First-principles data

When an In atom (bonded to 5 O; 2.75 Å from the defect) at interstitial H (charge +1; as a hydroxyl; nearest metals Ga at 2.4 Å, In at 2.6 Å, In at 2.7 Å, In at 2.8 Å and In at 3.1 Å) in amorphous InGaO_x (In/Ga = 3/1) is calculated with LAK on r2SCAN geometries (remark: such values missed their lab check, which had only other elements; a learned potential made the glass), the quadrupole coupling constant C_Q of ¹¹⁵In is 235 MHz.
When an In atom (bonded to 5 O and 1 H; to 6 O without the defect; 2.00 Å from the defect) at an O vacancy with one H 4.4 Å away (charge -1; as H on metal; the missing O was bonded to 3 In; the metals nearest to the vacant site are In at 1.5 Å, In at 2.2 Å, Ga at 2.5 Å, In at 2.7 Å and In at 3.5 Å) in a-In–Ga–Zn–O with cation ratio In:Ga:Zn = 3:1:2 is calculated with HSE06 on r2SCAN geometries (remark: such values missed their lab check, which had only other elements; a learned potential made the glass; it may ionize in a larger cell; metals trap two of the electrons, and in HSE06 such forms are almost never as stable as charge +1; includes a lasting rearrangement of the glass), the quadrupole coupling constant C_Q of ¹¹⁵In is 155 MHz.
When an In atom (bonded to 5 O; to 6 O without the defect; 2.63 Å from the defect) at an O vacancy (charge +2; the missing O was bonded to 4 In; nearest metals In at 2.3 Å, In at 2.5 Å, In at 2.6 Å, In at 2.9 Å and In at 3.2 Å) in a-In–Ga–Zn–O with cation ratio In:Ga:Zn = 3:2:1 is calculated with HSE06 on r2SCAN geometries (remark: such values missed their lab check, which had only other elements; a learned potential made the glass), the quadrupole coupling constant C_Q of ¹¹⁵In is 326 MHz.
We ran DFT-r2SCAN on an In atom (bonded to 5 O; to 6 O without the defect; 2.20 Å from the defect) at an O vacancy holding two H (charge +2; as one H on metal and a hydroxyl; the missing O was bonded to 2 In, 1 Ga and 1 Zn; nearest metals Zn at 2.0 Å, In at 2.2 Å, In at 2.3 Å, Ga at 2.5 Å and In at 3.4 Å) in a-In–Ga–Zn–O with cation ratio In:Ga:Zn = 1:2:1 (remark: such values missed their lab check, which had only other elements; a learned potential made the glass) and found that its quadrupole coupling constant C_Q of ¹¹⁵In is 220 MHz and its electric field gradient asymmetry parameter is 0.83.
We ran LAK on r2SCAN geometries on an In atom (bonded to 6 O; 3.91 Å from the defect) at interstitial H (charge -1; as H on metal; nearest metals Zn at 1.6 Å, In at 1.9 Å, In at 3.1 Å, In at 3.3 Å and Zn at 3.5 Å) in amorphous In-Ga-Zn oxide (In:Ga:Zn = 2:1:3) (remark: such values missed their lab check, which had only other elements; a learned potential made the glass; usually not the lowest form at this charge; the sign means little, as η is near 1) and found that its quadrupole coupling constant C_Q of ¹¹⁵In is -187 MHz.
We ran LAK on r2SCAN geometries on an In atom (bonded to 5 O; 3.20 Å from the defect) at an O vacancy holding one H (charge +1; as H on metal; the missing O was bonded to 3 In; nearest metals In at 2.0 Å, In at 2.3 Å, In at 2.4 Å, In at 3.1 Å and In at 3.2 Å) in amorphous InZnO_x (In/Zn = 2/1) (remark: such values missed their lab check, which had only other elements; a learned potential made the glass; the structure isn't a minimum in HSE06) and found that its quadrupole coupling constant C_Q of ¹¹⁵In is 354 MHz.
When an In atom (bonded to 6 O at 2.07 to 2.29 Å) in amorphous In-Ga oxide (In:Ga = 2:1) (defect-free, quenched sample 5) is calculated with HSE06 on r2SCAN geometries (remark: such values missed their lab check, which had only other elements; a learned potential made the glass), the quadrupole coupling constant C_Q of ¹¹⁵In is -192 MHz.
When an In atom (bonded to 6 O at 2.13 to 2.24 Å) in a-In–Ga–Zn–O with cation ratio In:Ga:Zn = 3:1:1 (quenched sample no. 6, free of defects) is calculated with DFT-r2SCAN (remark: such values missed their lab check, which had only other elements; a learned potential made the glass), the quadrupole coupling constant C_Q of ¹¹⁵In is 144 MHz and the electric field gradient asymmetry parameter is 0.68.
We ran LAK on r2SCAN geometries on an In atom (bonded to 6 O; 3.91 Å from the defect) at an O vacancy holding one H (charge -1; as H on metal; the missing O was bonded to 3 In; nearest metals In at 1.7 Å, In at 1.9 Å, In at 2.2 Å, In at 3.3 Å and In at 3.7 Å) in amorphous In2O3 (remark: such values missed their lab check, which had only other elements; a learned potential made the glass; the structure isn't a minimum in HSE06; it may ionize in a larger cell; metals trap two of the electrons, and in HSE06 such forms are almost never as stable as charge +1) and found that its quadrupole coupling constant C_Q of ¹¹⁵In is 261 MHz.
We ran LAK on r2SCAN geometries on an In atom (with a share of the trapped electrons; neighbours O at 2.13, 2.22, 2.29 and 2.34 Å; nearest metal Zn at 2.55 Å; 1.93 Å from the defect) at an O vacancy with one H 4.0 Å away (charge -1; as H on metal; the missing O was bonded to 4 Zn; the metals nearest to the vacant site are In at 1.9 Å, Zn at 2.0 Å, Zn at 2.0 Å, Zn at 2.0 Å and In at 3.2 Å) in amorphous InZnO_x (In/Zn = 1/5) (remark: such values missed their lab check, which had only other elements; a learned potential made the glass; it may ionize in a larger cell; metals trap two of the electrons, and in HSE06 such forms are almost never as stable as charge +1) and found that its quadrupole coupling constant C_Q of ¹¹⁵In is -391 MHz and its electric field gradient asymmetry parameter is 0.45.
When an In atom (bonded to 5 O; 3.85 Å from the defect) at interstitial H (charge -1; as H on metal; nearest metals In at 1.7 Å, In at 1.8 Å, In at 2.7 Å, Zn at 3.4 Å and Zn at 3.6 Å) in amorphous InZnO_x (In/Zn = 5/1) is calculated with LAK on r2SCAN geometries (remark: such values missed their lab check, which had only other elements; a learned potential made the glass; usually not the lowest form at this charge), the quadrupole coupling constant C_Q of ¹¹⁵In is -180 MHz.
When an In atom (bonded to 5 O and 1 H; to 6 O without the defect; 1.91 Å from the defect) at an O vacancy holding two H (charge 0; as two H on metals; the missing O was bonded to 2 In and 2 Zn; nearest metals Zn at 1.8 Å, In at 2.2 Å, In at 2.4 Å, Zn at 2.6 Å and Ga at 3.3 Å) in a-In–Ga–Zn–O with cation ratio In:Ga:Zn = 1:1:2 is calculated with LAK on r2SCAN geometries (remark: such values missed their lab check, which had only other elements; a learned potential made the glass), the quadrupole coupling constant C_Q of ¹¹⁵In is -183 MHz.
When an In atom (with a share of the trapped electrons; neighbours O at 2.20, 2.23, 2.25 and 2.27 Å; nearest metal Ga at 2.69 Å; 4.38 Å from the defect) at interstitial H (charge -1; as a hydroxyl; nearest metals Ga at 2.4 Å, Ga at 2.7 Å, Ga at 2.7 Å, Zn at 2.7 Å and Zn at 2.7 Å) in a-In–Ga–Zn–O with cation ratio In:Ga:Zn = 1:3:2 is calculated with DFT-r2SCAN (remark: such values missed their lab check, which had only other elements; a learned potential made the glass; metals trap two of the electrons, and in HSE06 such forms are almost never as stable as charge +1; includes a lasting rearrangement of the glass), the quadrupole coupling constant C_Q of ¹¹⁵In is -211 MHz and the electric field gradient asymmetry parameter is 0.75.
When an In atom (bonded to 5 O; 2.99 Å from the defect) at interstitial H (charge -1; as a hydroxyl; nearest metals Zn at 2.4 Å, Zn at 2.9 Å, In at 2.9 Å, Zn at 2.9 Å and In at 3.0 Å) in amorphous In-Zn oxide (In:Zn = 1:3) is calculated with LAK on r2SCAN geometries (remark: such values missed their lab check, which had only other elements; a learned potential made the glass; it may ionize in a larger cell; metals trap two of the electrons, and in HSE06 such forms are almost never as stable as charge +1; includes a lasting rearrangement of the glass), the quadrupole coupling constant C_Q of ¹¹⁵In is -179 MHz.
When an In atom (bonded to 6 O; 2.92 Å from the defect) at interstitial H (charge +1; as a hydroxyl; nearest metals Zn at 2.4 Å, Zn at 2.4 Å, In at 2.6 Å, Ga at 2.7 Å and In at 2.9 Å) in amorphous In-Ga-Zn oxide (In:Ga:Zn = 5:1:6) is calculated with LAK on r2SCAN geometries (remark: such values missed their lab check, which had only other elements; a learned potential made the glass; the sign means little, as η is near 1), the quadrupole coupling constant C_Q of ¹¹⁵In is 127 MHz.
We ran DFT-r2SCAN on an In atom (bonded to 5 O at 2.08 to 2.20 Å) in a-In–Ga–Zn–O with cation ratio In:Ga:Zn = 10:1:1 (quenched sample no. 5, free of defects) (remark: such values missed their lab check, which had only other elements; a learned potential made the glass) and found that its quadrupole coupling constant C_Q of ¹¹⁵In is 258 MHz and its electric field gradient asymmetry parameter is 0.79.
We ran DFT-r2SCAN on an In atom (bonded to 5 O at 2.09 to 2.17 Å) in a-In–Ga–Zn–O with cation ratio In:Ga:Zn = 1:4:1 (quenched sample no. 5, free of defects) (remark: such values missed their lab check, which had only other elements; a learned potential made the glass) and found that its quadrupole coupling constant C_Q of ¹¹⁵In is 252 MHz and its electric field gradient asymmetry parameter is 0.13.
We ran HSE06 on r2SCAN geometries on an In atom (bonded to 5 O and 1 H; to 6 O without the defect; 2.08 Å from the defect) at interstitial H (charge -1; as H on metal; nearest metals Ga at 1.6 Å, In at 2.1 Å, Ga at 3.0 Å, Ga at 3.0 Å and Ga at 3.3 Å) in amorphous In-Ga oxide (In:Ga = 1:5) (remark: such values missed their lab check, which had only other elements; a learned potential made the glass; usually not the lowest form at this charge) and found that its quadrupole coupling constant C_Q of ¹¹⁵In is -218 MHz.
When an In atom (bonded to 5 O; 3.34 Å from the defect) at an O vacancy (charge +2; the missing O was bonded to 3 In and 1 Zn; nearest metals Zn at 2.1 Å, In at 2.5 Å, In at 2.6 Å, In at 2.8 Å and Zn at 3.1 Å) in a-In–Ga–Zn–O with cation ratio In:Ga:Zn = 5:1:3 is calculated with DFT-r2SCAN (remark: such values missed their lab check, which had only other elements; a learned potential made the glass; includes a lasting rearrangement of the glass), the quadrupole coupling constant C_Q of ¹¹⁵In is 161 MHz and the electric field gradient asymmetry parameter is 0.62.
We ran HSE06 on r2SCAN geometries on an In atom (bonded to 5 O; 3.73 Å from the defect) at an O vacancy holding one H (charge -1; as H on metal; the missing O was bonded to 2 In and 1 Ga; nearest metals Ga at 1.5 Å, In at 1.8 Å, In at 2.3 Å, Ga at 3.0 Å and Ga at 3.3 Å) in amorphous InGaO_x (In/Ga = 1/1) (remark: such values missed their lab check, which had only other elements; a learned potential made the glass; it may ionize in a larger cell; metals trap two of the electrons, and in HSE06 such forms are almost never as stable as charge +1) and found that its quadrupole coupling constant C_Q of ¹¹⁵In is 245 MHz.
We ran DFT-r2SCAN on an In atom (bonded to 5 O at 2.06 to 2.62 Å) in a-In–Ga–Zn–O with cation ratio In:Ga:Zn = 2:3:1 (quenched sample no. 3, free of defects) (remark: such values missed their lab check, which had only other elements; a learned potential made the glass) and found that its quadrupole coupling constant C_Q of ¹¹⁵In is 520 MHz and its electric field gradient asymmetry parameter is 0.24.
When an In atom (bonded to 6 O; 3.23 Å from the defect) at an O vacancy holding one H (charge +1; as H on metal; the missing O was bonded to 3 In and 1 Zn; nearest metals In at 2.2 Å, In at 2.3 Å, Zn at 2.5 Å, In at 2.6 Å and Ga at 3.3 Å) in a-In–Ga–Zn–O with cation ratio In:Ga:Zn = 4:1:1 is calculated with HSE06 on r2SCAN geometries (remark: such values missed their lab check, which had only other elements; a learned potential made the glass), the quadrupole coupling constant C_Q of ¹¹⁵In is 259 MHz.
When an In atom (bonded to 6 O; 3.96 Å from the defect) at an O vacancy (charge +2; the missing O was bonded to 4 Zn; nearest metals Zn at 2.3 Å, Zn at 2.4 Å, Zn at 2.4 Å, Zn at 3.3 Å and Zn at 3.4 Å) in glassy InGaZnO4 is calculated with DFT-r2SCAN (remark: such values missed their lab check, which had only other elements; a learned potential made the glass), the quadrupole coupling constant C_Q of ¹¹⁵In is 165 MHz and the electric field gradient asymmetry parameter is 0.46.
We ran HSE06 on r2SCAN geometries on an In atom (bonded to 6 O; 2.64 Å from the defect) at interstitial H (charge +1; as a hydroxyl; nearest metals Zn at 2.5 Å, Zn at 2.6 Å, Zn at 2.6 Å, In at 2.6 Å and In at 2.8 Å) in amorphous InZnO_x (In/Zn = 1/1) (remark: such values missed their lab check, which had only other elements; a learned potential made the glass) and found that its quadrupole coupling constant C_Q of ¹¹⁵In is -285 MHz.